At the HSE level, Pt3Ru(SO4)4 (P-1) shows a theoretical Eg of 3.02 eV.

At the r2SCANh level, AgB3O5 (Pna21) shows a theoretical Eg of 3.67 eV.